Relaxed structures from a DFT study of Au on Al's site in Al2O3 (R-3c)

They can include metastable forms and reference structures, such as a clean host or a free molecule. Learned potentials proposed many of the starting structures, and made any amorphous part.

A periodic cell (Al75AuO114, charge +2), relaxed in HSE06:
190
Lattice="4.7596 10.9917 -4.3321 7.1393 -9.6178 -4.3321 -11.8989 -1.374 -4.3321" pbc="T T T"
Al 0.006 -0.001 -11.1
Al 0.017 -2.763 -10.607
Al -2.375 1.396 -10.607
Al 2.384 1.374 -10.591
O -3.12 -5.387 -9.752
O -3.117 -2.872 -9.762
O -0.713 -1.264 -9.762
O -3.308 0.014 -9.762
O 1.466 -0.009 -9.752
O -3.107 5.385 -9.75
O -0.932 -4.11 -9.729
O 1.653 -2.863 -9.749
O 4.037 -1.265 -9.745
O 6.219 -0.001 -9.749
O -0.734 1.247 -9.729
O 4.031 1.259 -9.745
O -3.107 2.863 -9.749
O 1.649 2.853 -9.745
O -0.923 4.117 -9.749
Al -2.38 -1.374 -9.104
Al -4.781 -5.505 -8.91
Al 0.004 -5.5 -8.905
Al 2.398 -1.389 -8.91
Al 7.137 -1.377 -8.913
Al 4.761 2.745 -8.904
Al -4.756 2.771 -8.91
Al 0.001 2.753 -8.905
Al -2.394 6.867 -8.9
Al -2.41 -4.188 -8.46
Al 0.072 0.007 -8.46
Al -4.802 0.059 -8.461
Al -4.758 -8.244 -8.422
Al 2.393 -4.131 -8.435
Al 4.759 0 -8.422
Al 9.519 0 -8.434
Al -2.379 4.138 -8.435
Al 2.381 4.103 -8.419
Al -4.758 8.245 -8.425
O -3.84 -9.617 -7.58
O -6.408 -8.356 -7.58
O -1.656 -8.356 -7.578
O -4.031 -6.755 -7.58
O 0.725 -6.76 -7.579
O -6.216 -5.491 -7.581
O -1.46 -5.495 -7.577
O 3.307 -5.501 -7.585
O 0.745 -4.251 -7.586
O -4.031 -4.229 -7.581
O 5.488 -4.233 -7.583
O -6.433 -2.642 -7.586
O -1.59 -2.648 -7.622
O 3.103 -2.638 -7.581
O 7.865 -2.635 -7.589
O -3.878 -1.422 -7.622
O 0.918 -1.377 -7.581
O 5.681 -1.372 -7.58
O 10.44 -1.372 -7.581
O -6.408 -0.111 -7.577
O -1.672 -0.053 -7.622
O 3.106 -0.114 -7.58
O 7.871 -0.112 -7.581
O -4.026 1.483 -7.581
O 0.729 1.483 -7.577
O 5.488 1.483 -7.58
O 10.247 1.483 -7.581
O -6.214 2.746 -7.58
O 3.305 2.743 -7.578
O 8.065 2.75 -7.589
O -1.451 2.77 -7.586
O -4.027 4.006 -7.581
O 0.732 4.007 -7.579
O 5.489 4.006 -7.58
O -6.412 5.605 -7.58
O -1.649 5.613 -7.585
O 3.114 5.6 -7.579
O -3.838 6.869 -7.583
O 0.928 6.87 -7.585
O -6.41 8.128 -7.589
O -1.663 8.134 -7.577
O -4.034 9.73 -7.58
Al 9.515 -2.753 -6.768
Al 7.137 1.379 -6.768
Al -7.141 -6.866 -6.745
Al -2.381 -6.877 -6.734
Al 2.378 -6.868 -6.738
Al -4.853 -2.818 -6.727
Al 0.108 -2.794 -6.727
Al 4.757 -2.752 -6.745
Al -7.145 1.378 -6.734
Al 2.386 1.376 -6.734
Al -2.394 1.49 -6.727
Al -4.755 5.495 -6.745
Al -0.001 5.493 -6.738
Al 4.765 5.485 -6.73
Al -2.391 9.618 -6.73
Al -4.753 -5.523 -6.255
Al 0 -5.515 -6.254
Al 4.757 -5.495 -6.256
Al -7.156 -1.365 -6.254
Au -2.38 -1.374 -6.345
Al 2.4 -1.356 -6.255
Al 7.118 -1.381 -6.275
Al -9.521 2.743 -6.259
Al -4.785 2.756 -6.255
Al 0.016 2.757 -6.254
Al 4.757 2.751 -6.259
Al -2.379 6.867 -6.256
Al 7.142 6.871 -6.256
Al 2.378 -9.616 -6.24
Al 2.379 6.867 -6.24
O 4.033 -9.731 -5.423
O 1.65 -8.131 -5.416
O 6.409 -8.134 -5.417
O -0.925 -6.873 -5.412
O 3.835 -6.871 -5.421
O -3.104 -5.615 -5.411
O 1.649 -5.607 -5.415
O 6.406 -5.612 -5.413
O -5.484 -4.021 -5.408
O -0.72 -3.993 -5.425
O 4.029 -4.01 -5.418
O -3.32 -2.822 -5.416
O -8.059 -2.747 -5.415
O 1.464 -2.739 -5.408
O 6.213 -2.749 -5.417
O -10.247 -1.486 -5.415
O -5.477 -1.502 -5.425
O -0.655 -1.465 -5.416
O 4.035 -1.484 -5.417
O -7.869 0.115 -5.412
O 1.655 0.119 -5.411
O 6.426 0.114 -5.397
O -3.164 0.164 -5.416
O -10.444 1.375 -5.413
O -5.69 1.374 -5.411
O -0.941 1.372 -5.425
O 3.844 1.375 -5.413
O -7.872 2.641 -5.413
O -3.12 2.637 -5.408
O 1.655 2.635 -5.412
O 6.414 2.648 -5.42
O -5.492 4.236 -5.417
O -0.729 4.231 -5.415
O 4.033 4.235 -5.413
O -3.302 5.493 -5.418
O 1.457 5.494 -5.415
O 6.216 5.502 -5.413
O -0.727 6.756 -5.421
O 4.03 6.76 -5.417
O 1.651 8.358 -5.423
O 6.411 8.357 -5.421
O 3.835 9.616 -5.423
Al 4.758 -8.241 -4.581
Al 2.389 -4.134 -4.568
Al -9.522 0 -4.572
Al 4.755 -0.002 -4.573
Al -2.374 4.135 -4.568
Al 2.381 4.124 -4.572
Al 4.763 8.243 -4.581
Al -2.345 -4.177 -4.536
Al -4.824 -0.003 -4.536
Al 0.03 0.057 -4.536
Al 2.378 -6.87 -4.092
Al 4.745 -2.756 -4.103
Al -7.156 1.382 -4.087
Al 2.395 1.384 -4.087
Al 0 5.494 -4.092
Al 4.759 5.494 -4.09
Al -4.79 -2.754 -4.045
Al 0.02 -2.772 -4.045
Al -2.37 1.403 -4.045
O 3.11 -5.385 -3.251
O -1.65 -2.857 -3.268
O 3.102 -2.862 -3.253
O -4.029 -1.265 -3.268
O 0.725 -1.258 -3.253
O -1.461 -0.001 -3.268
O -4.033 1.257 -3.253
O 0.926 -4.134 -3.245
O -6.226 -0.001 -3.247
O 3.303 0.004 -3.247
O 0.732 1.27 -3.247
O -1.643 2.869 -3.245
O 3.111 2.864 -3.246
O 0.925 4.124 -3.248
O 3.111 5.385 -3.248
Al -2.38 -1.374 -2.408
Al 2.383 -1.374 -2.406
Al 0.007 2.757 -2.398
Al 0.003 0 -1.908

A periodic cell (Al75AuO114, charge +1, net moment 1 μB), relaxed in HSE06:
190
Lattice="4.7596 10.9917 -4.3321 7.1393 -9.6178 -4.3321 -11.8989 -1.374 -4.3321" pbc="T T T"
Al 0.005 0.004 -11.102
Al 0.013 -2.755 -10.605
Al -2.372 1.391 -10.609
Al 2.387 1.374 -10.594
O -0.709 -1.259 -9.779
O -3.317 0.012 -9.778
O 1.472 -0.006 -9.756
O -0.706 1.277 -9.786
O -3.108 2.859 -9.751
O -0.927 4.118 -9.753
O -3.115 -5.38 -9.748
O -0.926 -4.112 -9.735
O -3.103 -2.851 -9.747
O 1.654 -2.862 -9.749
O 4.036 -1.264 -9.744
O 6.219 -0.001 -9.748
O 4.034 1.26 -9.745
O 1.656 2.85 -9.748
O -3.119 5.377 -9.747
Al -2.36 -1.337 -9.029
Al -4.774 -5.502 -8.906
Al 0.003 -5.496 -8.904
Al 2.393 -1.383 -8.908
Al 7.137 -1.376 -8.905
Al 4.762 2.746 -8.904
Al -4.758 2.763 -8.909
Al 0.003 2.756 -8.915
Al -2.407 6.861 -8.9
Al -4.79 0.041 -8.451
Al 0.058 0.022 -8.468
Al -4.759 -8.243 -8.425
Al -2.402 -4.158 -8.447
Al 2.392 -4.128 -8.432
Al 4.762 0.001 -8.422
Al 9.518 -0.001 -8.433
Al -2.38 4.134 -8.433
Al 2.38 4.101 -8.42
Al -4.76 8.247 -8.425
O -1.645 0.032 -7.757
O -3.831 -9.618 -7.593
O -6.413 -8.352 -7.591
O -1.653 -8.354 -7.58
O -4.032 -6.759 -7.582
O 0.724 -6.757 -7.579
O -6.22 -5.499 -7.589
O -1.461 -5.492 -7.577
O 3.306 -5.499 -7.584
O -4.036 -4.237 -7.583
O 0.744 -4.245 -7.583
O 5.49 -4.234 -7.58
O -6.425 -2.642 -7.581
O -1.582 -2.646 -7.615
O 3.109 -2.636 -7.582
O 7.869 -2.633 -7.578
O -3.88 -1.406 -7.607
O 0.923 -1.369 -7.584
O 5.684 -1.371 -7.577
O 10.442 -1.373 -7.585
O -6.41 -0.109 -7.578
O 3.112 -0.112 -7.579
O 7.869 -0.112 -7.583
O -4.031 1.486 -7.583
O 0.742 1.492 -7.587
O 5.491 1.484 -7.58
O 10.247 1.486 -7.593
O -6.216 2.748 -7.579
O 3.308 2.743 -7.578
O -1.445 2.778 -7.591
O 8.063 2.752 -7.593
O -4.03 4.007 -7.583
O 0.734 4.006 -7.577
O 5.489 4.008 -7.579
O -6.412 5.606 -7.581
O -1.658 5.606 -7.574
O 3.11 5.597 -7.578
O -3.843 6.869 -7.582
O -6.409 8.131 -7.594
O -1.662 8.128 -7.572
O -4.03 9.73 -7.581
O 0.915 6.845 -7.542
Al 9.522 -2.746 -6.754
Al 7.141 1.38 -6.76
Al -2.374 1.45 -6.763
Al -7.144 -6.868 -6.746
Al -2.383 -6.875 -6.734
Al 2.377 -6.866 -6.738
Al -4.827 -2.812 -6.705
Al 0.089 -2.778 -6.729
Al 4.762 -2.749 -6.741
Al -7.142 1.378 -6.734
Al 2.388 1.376 -6.736
Al -4.758 5.494 -6.743
Al -0.009 5.481 -6.725
Al 4.759 5.488 -6.732
Al -2.386 9.615 -6.732
Al -4.763 -5.516 -6.253
Al -0.004 -5.506 -6.253
Al 4.759 -5.495 -6.258
Al -7.149 -1.37 -6.253
Au -2.371 -1.371 -6.29
Al 2.398 -1.36 -6.256
Al 7.133 -1.374 -6.261
Al -9.52 2.749 -6.256
Al -4.771 2.751 -6.255
Al 0.016 2.751 -6.262
Al 4.76 2.751 -6.258
Al -2.378 6.867 -6.253
Al 7.136 6.869 -6.257
Al 2.379 -9.615 -6.246
Al 2.368 6.862 -6.24
O 4.032 -9.731 -5.424
O 1.649 -8.131 -5.414
O 6.41 -8.133 -5.421
O -0.922 -6.873 -5.412
O 3.835 -6.868 -5.422
O -3.111 -5.637 -5.408
O 1.648 -5.606 -5.415
O 6.409 -5.61 -5.417
O -5.541 -4.048 -5.416
O -0.729 -3.996 -5.419
O 4.032 -4.01 -5.418
O -3.424 -2.939 -5.363
O -8.068 -2.746 -5.413
O 1.474 -2.748 -5.413
O 6.217 -2.746 -5.415
O -10.247 -1.484 -5.416
O -5.489 -1.5 -5.417
O -0.62 -1.47 -5.388
O 4.036 -1.485 -5.415
O -7.869 0.115 -5.413
O 1.664 0.12 -5.411
O 6.42 0.115 -5.401
O -3.162 0.198 -5.392
O -10.441 1.376 -5.415
O -5.69 1.375 -5.409
O -0.93 1.366 -5.435
O 3.846 1.376 -5.412
O -7.872 2.641 -5.411
O -3.108 2.647 -5.42
O 1.657 2.635 -5.412
O 6.411 2.646 -5.418
O -5.49 4.234 -5.417
O -0.724 4.227 -5.412
O 4.031 4.234 -5.412
O -3.303 5.495 -5.415
O 1.458 5.489 -5.399
O 6.213 5.498 -5.414
O -0.732 6.753 -5.404
O 4.027 6.758 -5.418
O 1.649 8.357 -5.416
O 6.409 8.354 -5.419
O 3.834 9.615 -5.424
Al 4.757 -8.241 -4.584
Al 2.389 -4.13 -4.57
Al -9.52 0.001 -4.574
Al 4.76 -0.002 -4.569
Al -2.374 4.131 -4.573
Al 2.382 4.121 -4.568
Al 4.76 8.243 -4.581
Al -2.373 -4.18 -4.54
Al -4.814 -0.008 -4.54
Al 0.034 0.05 -4.541
Al 2.377 -6.869 -4.094
Al -4.78 -2.783 -4.05
Al 0.011 -2.765 -4.054
Al 4.752 -2.753 -4.096
Al -7.151 1.382 -4.088
Al -2.378 1.398 -4.067
Al 2.398 1.382 -4.089
Al 0.004 5.496 -4.084
Al 4.759 5.494 -4.089
O 3.106 -5.385 -3.252
O -1.66 -2.861 -3.264
O 3.105 -2.863 -3.25
O -4.033 -1.269 -3.263
O -1.458 0.001 -3.266
O 0.923 -4.13 -3.245
O 0.733 -1.259 -3.242
O -6.225 0 -3.245
O 3.305 0.003 -3.246
O -4.037 1.263 -3.244
O 0.735 1.269 -3.249
O -1.644 2.865 -3.25
O 3.112 2.864 -3.246
O 0.926 4.123 -3.243
O 3.112 5.386 -3.243
Al -2.383 -1.375 -2.413
Al 2.384 -1.375 -2.404
Al 0.005 2.754 -2.401
Al 0.002 -0.003 -1.914

A periodic cell (Al75AuO114, net moment 2 μB), relaxed in HSE06:
190
Lattice="4.7596 10.9917 -4.3321 7.1393 -9.6178 -4.3321 -11.8989 -1.374 -4.3321" pbc="T T T"
Al -0.003 0.005 -11.07
Al 0.027 -2.73 -10.618
Al -2.377 1.379 -10.595
Al 2.385 1.355 -10.587
O -3.204 -5.443 -9.865
O -0.824 -4.178 -9.865
O -3.109 -2.749 -9.865
O 1.661 -2.858 -9.751
O -0.719 -1.257 -9.754
O -3.307 0.021 -9.751
O 6.216 -0.004 -9.751
O -0.724 1.266 -9.753
O 4.032 -1.265 -9.742
O 1.461 -0.002 -9.743
O 4.034 1.253 -9.743
O 1.651 2.848 -9.745
O -3.111 2.86 -9.75
O -0.929 4.117 -9.744
O -3.117 5.382 -9.742
Al -4.809 -5.516 -8.907
Al 0.042 -5.531 -8.907
Al 2.385 -1.375 -8.9
Al 7.142 -1.376 -8.921
Al -2.37 -1.323 -8.907
Al -4.76 2.748 -8.907
Al -0.002 2.747 -8.901
Al 4.767 2.733 -8.894
Al -2.394 6.869 -8.894
Al -4.761 -8.25 -8.426
Au -2.379 -4.123 -8.368
Al 2.385 -4.122 -8.426
Al -4.762 0.003 -8.426
Al 0.009 0.005 -8.418
Al 4.761 -0.003 -8.424
Al 9.517 0.001 -8.431
Al -2.381 4.125 -8.424
Al 2.391 4.117 -8.414
Al -4.761 8.242 -8.424
O -3.838 -9.62 -7.58
O -6.412 -8.361 -7.581
O -1.65 -8.386 -7.573
O -4.033 -6.755 -7.589
O 0.782 -6.791 -7.589
O -6.27 -5.527 -7.589
O 3.308 -5.497 -7.581
O 0.727 -4.24 -7.589
O 5.492 -4.236 -7.583
O -6.436 -2.624 -7.573
O 3.111 -2.638 -7.58
O 7.863 -2.629 -7.608
O -3.832 -1.375 -7.589
O 0.948 -1.36 -7.573
O 5.676 -1.378 -7.585
O 10.452 -1.375 -7.608
O -6.41 -0.111 -7.58
O -1.649 -0.051 -7.589
O 3.118 -0.109 -7.576
O 7.854 -0.099 -7.608
O -4.033 1.489 -7.581
O 0.733 1.491 -7.58
O 5.489 1.483 -7.58
O 10.246 1.483 -7.583
O -6.217 2.75 -7.583
O 3.303 2.741 -7.571
O 8.063 2.75 -7.584
O -1.453 2.761 -7.581
O -4.028 4.007 -7.584
O 0.734 4.012 -7.587
O 5.492 4.004 -7.577
O -6.39 5.612 -7.608
O -1.656 5.606 -7.577
O 3.11 5.609 -7.588
O -3.838 6.869 -7.58
O 0.925 6.866 -7.589
O -6.409 8.137 -7.585
O -1.656 8.133 -7.571
O -4.031 9.718 -7.576
O -1.336 -5.688 -7.527
O -4.256 -4.244 -7.527
O -1.546 -2.437 -7.527
Al 9.52 -2.749 -6.781
Al -7.16 -6.882 -6.74
Al -2.395 -6.921 -6.713
Al 2.401 -6.884 -6.74
Al 4.756 -2.755 -6.738
Al -4.794 -2.711 -6.713
Al 0.052 -2.738 -6.713
Al -7.132 1.373 -6.738
Al -2.378 1.397 -6.74
Al 2.383 1.374 -6.735
Al 7.141 1.379 -6.743
Al -4.754 5.491 -6.743
Al -0.002 5.495 -6.744
Al 4.761 5.493 -6.744
Al -2.379 9.614 -6.735
Al 2.381 -9.623 -6.257
Al 4.753 -5.498 -6.263
Al -7.156 -1.371 -6.255
Al 2.393 -1.363 -6.255
Al 7.11 -1.362 -6.286
Al -9.515 2.714 -6.286
Al -4.754 2.741 -6.263
Al 0.004 2.75 -6.257
Al 4.76 2.746 -6.254
Al -2.38 6.869 -6.254
Al 2.38 6.869 -6.269
Al 7.136 6.87 -6.257
Al -4.794 -5.497 -6.235
Al 0.018 -5.527 -6.235
Al -2.362 -1.345 -6.235
O 4.033 -9.732 -5.42
O 1.657 -8.141 -5.41
O 6.41 -8.136 -5.415
O -0.914 -6.895 -5.378
O 3.838 -6.874 -5.418
O -3.108 -5.61 -5.433
O 1.659 -5.614 -5.412
O 6.394 -5.625 -5.419
O -5.512 -4.006 -5.378
O -0.727 -4.011 -5.433
O 4.025 -4.011 -5.421
O -8.069 -2.747 -5.411
O -3.303 -2.748 -5.433
O 1.467 -2.745 -5.413
O 6.208 -2.744 -5.421
O -10.249 -1.487 -5.41
O -5.496 -1.481 -5.413
O -0.712 -1.468 -5.378
O 4.031 -1.484 -5.411
O -7.87 0.109 -5.411
O -3.107 0.119 -5.412
O 1.657 0.116 -5.411
O 6.404 0.117 -5.419
O -10.443 1.363 -5.419
O -5.679 1.367 -5.421
O -0.918 1.381 -5.41
O 3.839 1.374 -5.41
O -7.867 2.624 -5.421
O -3.105 2.637 -5.418
O 1.655 2.635 -5.419
O 6.409 2.637 -5.414
O -5.466 4.226 -5.419
O -0.728 4.234 -5.42
O 4.032 4.232 -5.422
O -3.298 5.495 -5.414
O 1.457 5.495 -5.427
O 6.216 5.493 -5.42
O -0.729 6.756 -5.422
O 4.032 6.755 -5.427
O 1.653 8.355 -5.427
O 6.41 8.357 -5.419
O 3.838 9.617 -5.422
Al 4.759 -8.247 -4.575
Al -2.379 -4.123 -4.587
Al 2.381 -4.125 -4.569
Al -9.521 -0.005 -4.568
Al -4.758 0 -4.569
Al 0.009 0.011 -4.561
Al 4.758 0.003 -4.568
Al -2.377 4.121 -4.575
Al 2.38 4.123 -4.589
Al 4.758 8.241 -4.589
Al 2.377 -6.875 -4.092
Al -4.768 -2.757 -4.082
Al -0.001 -2.738 -4.082
Al 4.75 -2.746 -4.086
Al -7.137 1.363 -4.086
Al -2.374 1.372 -4.092
Al 2.381 1.375 -4.092
Al 0 5.491 -4.099
Al 4.763 5.496 -4.099
O 0.918 -4.121 -3.255
O -1.654 -2.861 -3.256
O -4.03 -1.269 -3.255
O -1.654 2.858 -3.252
O 3.114 2.854 -3.252
O 0.918 4.101 -3.275
O 3.104 5.374 -3.276
O 3.095 -5.389 -3.249
O 3.102 -2.861 -3.248
O 0.734 -1.26 -3.239
O -6.213 -0.008 -3.248
O -1.455 0.004 -3.245
O 3.295 0.005 -3.244
O -4.02 1.251 -3.249
O 0.731 1.262 -3.248
Al -2.378 -1.374 -2.412
Al 2.378 -1.374 -2.403
Al -0.005 2.744 -2.411
Al 0.002 -0.001 -1.922

A periodic cell (Al75AuO114, charge -1, net moment 1 μB), relaxed in HSE06:
190
Lattice="4.7596 10.9917 -4.3321 7.1393 -9.6178 -4.3321 -11.8989 -1.374 -4.3321" pbc="T T T"
Al -0.005 0 -11.066
Al 0.013 -2.742 -10.609
Al -2.38 1.376 -10.588
Al 2.383 1.35 -10.586
O -3.127 -2.684 -9.977
O -3.201 -5.434 -9.853
O -0.83 -4.158 -9.843
O 1.661 -2.857 -9.75
O -0.719 -1.25 -9.755
O -3.314 0.027 -9.751
O 6.208 -0.008 -9.762
O -0.726 1.272 -9.753
O 4.027 -1.268 -9.74
O 1.458 -0.001 -9.74
O 4.033 1.249 -9.739
O 1.653 2.846 -9.744
O -3.113 2.862 -9.746
O -0.931 4.119 -9.741
O -3.121 5.383 -9.738
Al -4.778 -5.492 -8.913
Al 0.009 -5.517 -8.904
Al -2.396 -1.383 -8.942
Al 2.378 -1.376 -8.899
Al 7.143 -1.374 -8.923
Al 0.001 2.748 -8.901
Al 4.772 2.725 -8.883
Al -4.767 2.753 -8.902
Al -2.396 6.87 -8.889
Al -4.759 -8.241 -8.423
Al 2.38 -4.129 -8.423
Al -4.76 0.006 -8.432
Al -0.013 0 -8.414
Al 4.757 -0.006 -8.425
Al 9.512 -0.008 -8.422
Al -2.383 4.128 -8.423
Al 2.398 4.115 -8.416
Al -4.765 8.24 -8.422
Au -2.379 -4.129 -8.187
O 7.824 -0.069 -7.661
O -3.841 -9.623 -7.58
O -6.412 -8.363 -7.578
O -1.646 -8.416 -7.568
O -4.031 -6.755 -7.582
O 0.855 -6.82 -7.596
O -6.283 -5.536 -7.59
O 3.321 -5.494 -7.577
O 0.735 -4.243 -7.581
O 5.495 -4.233 -7.582
O -6.447 -2.617 -7.571
O 3.109 -2.639 -7.578
O 7.856 -2.624 -7.619
O -3.843 -1.369 -7.593
O 0.947 -1.359 -7.57
O 5.667 -1.375 -7.588
O 10.462 -1.376 -7.617
O -6.414 -0.108 -7.583
O 3.115 -0.109 -7.574
O -1.659 -0.025 -7.587
O -4.038 1.497 -7.581
O 0.729 1.49 -7.578
O 5.481 1.484 -7.578
O 10.243 1.481 -7.582
O 3.3 2.738 -7.559
O -6.22 2.754 -7.582
O -1.453 2.769 -7.577
O 8.065 2.755 -7.582
O -4.029 4.009 -7.581
O 0.735 4.013 -7.587
O 5.494 4.003 -7.565
O -6.385 5.613 -7.611
O -1.658 5.605 -7.573
O 3.111 5.61 -7.586
O -3.839 6.867 -7.578
O 0.926 6.865 -7.591
O -6.406 8.138 -7.582
O -1.658 8.133 -7.57
O -4.032 9.707 -7.573
O -1.241 -5.832 -7.53
O -4.312 -4.234 -7.517
O -1.538 -2.381 -7.523
Al -7.161 -6.884 -6.739
Al -2.377 -6.928 -6.723
Al 2.428 -6.892 -6.737
Al 4.758 -2.751 -6.735
Al -4.799 -2.703 -6.717
Al 0.042 -2.745 -6.718
Al 9.503 -2.72 -6.683
Al -7.137 1.375 -6.735
Al -2.383 1.406 -6.742
Al 2.377 1.373 -6.732
Al 7.139 1.381 -6.748
Al -4.76 5.491 -6.738
Al -0.001 5.496 -6.742
Al 4.76 5.494 -6.737
Al -2.379 9.614 -6.736
Al 2.384 -9.628 -6.255
Al 4.763 -5.492 -6.257
Al -7.159 -1.368 -6.256
Al 2.388 -1.365 -6.255
Al 7.117 -1.351 -6.299
Al -9.518 2.743 -6.274
Al -4.761 2.745 -6.256
Al 0.004 2.752 -6.255
Al -2.383 6.869 -6.252
Al 2.381 6.867 -6.27
Al 7.133 6.871 -6.254
Al 0.029 -5.563 -6.247
Al -4.798 -5.494 -6.24
Al -2.356 -1.326 -6.25
Al 4.754 2.748 -6.247
O 4.04 -9.73 -5.426
O 1.667 -8.15 -5.397
O 6.413 -8.134 -5.412
O 3.848 -6.873 -5.415
O -3.103 -5.612 -5.436
O 1.666 -5.62 -5.405
O 6.4 -5.618 -5.414
O -5.518 -4.007 -5.364
O -0.724 -4.02 -5.439
O 4.022 -4.01 -5.42
O -8.071 -2.748 -5.41
O -3.303 -2.741 -5.435
O 1.466 -2.746 -5.411
O 6.199 -2.738 -5.425
O -10.248 -1.485 -5.408
O -5.499 -1.48 -5.412
O -0.71 -1.465 -5.368
O 4.024 -1.482 -5.409
O -7.868 0.105 -5.41
O -3.107 0.124 -5.41
O 1.655 0.117 -5.409
O 6.393 0.126 -5.428
O -10.44 1.367 -5.416
O -5.673 1.359 -5.427
O -0.916 1.387 -5.403
O 3.835 1.375 -5.406
O -7.855 2.613 -5.432
O -3.106 2.641 -5.415
O 1.652 2.637 -5.416
O 6.404 2.643 -5.413
O -5.471 4.229 -5.416
O -0.728 4.237 -5.42
O 4.028 4.235 -5.415
O -3.298 5.495 -5.412
O 1.456 5.495 -5.43
O 6.214 5.496 -5.418
O -0.731 6.758 -5.427
O 4.032 6.755 -5.429
O 1.654 8.356 -5.435
O 6.408 8.358 -5.418
O 3.84 9.619 -5.424
O -0.904 -6.91 -5.346
Al 4.763 -8.251 -4.571
Al -2.376 -4.123 -4.598
Al 2.379 -4.127 -4.568
Al -9.516 -0.004 -4.565
Al -4.756 0 -4.567
Al 0.01 0.011 -4.558
Al 4.756 0.003 -4.569
Al -2.374 4.125 -4.57
Al 2.377 4.13 -4.574
Al 4.753 8.241 -4.579
Al 2.376 -6.876 -4.089
Al -4.767 -2.759 -4.085
Al -0.002 -2.738 -4.087
Al 4.756 -2.75 -4.085
Al -7.128 1.377 -4.078
Al -2.367 1.372 -4.092
Al 2.381 1.38 -4.089
Al 0.007 5.501 -4.093
Al 4.748 5.503 -4.084
O 0.918 -4.121 -3.254
O -1.651 -2.862 -3.259
O -4.028 -1.273 -3.256
O 3.11 2.857 -3.251
O 0.914 4.1 -3.28
O 3.096 5.385 -3.261
O 3.093 -5.39 -3.245
O 3.101 -2.861 -3.247
O 0.737 -1.26 -3.237
O -6.209 -0.009 -3.248
O -1.45 0.004 -3.243
O 3.289 0.008 -3.242
O -4.003 1.24 -3.244
O 0.732 1.263 -3.244
O -1.648 2.859 -3.249
Al -2.375 -1.374 -2.41
Al 2.378 -1.374 -2.401
Al 0.001 2.75 -2.406
Al 0.003 0 -1.919
